Calculated properties

At the rSCAN level, MnCo [P4/mmm] (remark: not the ground state; doubtful: it includes the strain energy of another functional's geometry) shows a ΔE relative to the CsCl-type structure of 467.3 meV per atom.